r2SCAN predicts that a Bi$_{Ca}$ center in HfY$_2$CaAs$_4$ [#10] (1 in 4) has a lattice parameter a of 6.987 Å, a b of 4.049 Å, a c-axis lattice parameter of 7.071 Å, a mean dopant-site bond length (CN = 6) of 2.891 Å and a relative change in mean atomic volume of 0.424 %.

mBEEF predicts that the (11-20) surface of Ir2CoAl [P3m1] (8.1 Å film) has a calculated band gap of 0.00 eV.